V_O + 2 H near the a-SiO2/a-InGaZnO4 interface, 5.6 Å into the a-SiO2 from interface 1 / DFT-HSE06 (remark: one site in one model; shallow levels aren't counted; the passivant doesn't stay bonded at the defect; includes a wider rearrangement of the stack) / q for E_VBM ≤ E_F ≤ E_CBM in a-InGaZnO4 4 e
BH3 adsorbed on Mo(321) / RPBE//rev-vdW-DF2 (remark: the same calculation in rev-vdW-DF2 missed its lab check) / E_ads (negative if bound) -2.29 eV
MoOCl2 adsorbed on the (110) facet of tetragonal-phase MoSi2 terminated by molybdenum and silicon / detailed balance with unit sticking on rev-vdW-DF2 (remark: this method missed its lab check on binding energies) / log10 of the desorption rate constant in s⁻¹ at 200 °C -28.4 / log10 of the desorption rate constant in s⁻¹ at 300 °C -20.0 / log10 of the desorption rate constant in s⁻¹ at 400 °C -14.2
gaseous MoBr3⁻, anion of: molybdenum tribromide / ωB97M-V//ωB97X-D3(BJ) / ground-state 2S + 1 value 5
silver at the coincidence-lattice interface of molybdenum (110) with the aluminum-terminated (0001) face of α-phase Al2O3, substituting for Mo 0.4 Å from the interface plane, towards the Al2O3, one solute atom per 0.77 nm², matched at 11:4 surface cells, rotated by 7.1°, Al2O3 strained by 2.4% and -3.9% / DFT-r2SCAN (remark: not checked against measurements; an idealized interface, with no sites tried inside the Al2O3; the cell's two interfaces act on each other across the thin layer) / segregation energy relative to a substitutional site in bulk Mo (negative = favorable segregation) -0.76 eV
HCl-adsorbed bixbyite In2O3(111) (3.4 HCl/nm², initially bare), in-plane supercell area: 1.78 nm2 / r²SCAN+rVV10 (remark: from a provisional projection) / avg. ICOHP (O–In back bonds, intact), before modification, surface O binding 1 added H -4.18 eV / mean ICOHP of the intact O–In back bonds after modification, for surface O bonded to 1 added H -2.76 eV
NH2- and NH-terminated a-Si3N4 (rearranged structure), one impact of a neutral 15 eV Ar atom, incident along the normal, aimed at a point 0.1 Å from the middle of the widest gap between the top atoms, on a line that passes 1.87 Å from H 2.1 Å below the top and 0.54 Å from N 3.1 Å below the top, slab at 0 K / RPBE molecular dynamics (remark: not checked against measurements; one trajectory, not a mean; a learned potential made the glass) / number of the slab's bonds left broken (between the atoms that remain, after relaxing) 0.00
the gas-phase reaction Mo(MeCp)(CO)(NO) + HOSiH2OSiH2OH → MoH(OSiH2OSiH2OH)(MeCp)(CO)(NO), second reactant: a molecular model of a pair of neighbouring silanols; surface modeled: silica / r²SCAN-D4//ωB97X-D3(BJ) (remark: not checked against measurements) / enthalpy change of the reaction at 298 K -142.8 kJ mol⁻¹
gaseous HfHCl, name: chlorohydridohafnium / ωB97X-D3(BJ) / harmonic normal-mode frequency no. 1 of 3 counted from the lowest 304 cm-1 / harmonic normal-mode frequency no. 2 of 3 counted from the lowest 386 cm-1 / harmonic normal-mode frequency no. 3 of 3 counted from the lowest 1700 cm-1
the reaction CH2C* → CH2* + C* on Cu(111) / optB88-vdW//rev-vdW-DF2 (remark: not checked against measurements) / energy of reaction with all species adsorbed separately 2.44 eV
clean Si0.5Ge0.5(100)-p(2×2) with buckled dimers, reaction SiH3Me → SiH2Me* + H* (SiH3Me = methylsilane), surface cell area 1.22 nm², p = 10 Pa / transition-state theory on rev-vdW-DF2//r²SCAN+rVV10 (remark: this method missed its lab check on sticking probabilities; a lower path may exist; one random arrangement of the alloy) / activation energy for reaction out of the adsorbed state from the Arrhenius equation at 250 °C 0.44 eV / log10(k/s⁻¹) from the adsorbed state at 250 °C 8.5 / log10(k_−1/s⁻¹) for the reverse step at 250 °C -2.0 / lg(r_f / s⁻¹) per site, reverse reaction excluded, T = 250 °C 1.3
cubic BAs in F-43m, H-on-As substitution (HAs), μ_i = μ_i(pure element) for every species / DFT-HSE06 (remark: not checked against measurements) / defect formation enthalpy with the Fermi energy at midgap 4.82 eV / stable charge state q at midgap E_F 0.00 e / formation energy at the VBM for charge state +1 4.39 eV / formation energy at the VBM for charge state 0 4.82 eV / formation energy at the VBM for charge state -1 5.85 eV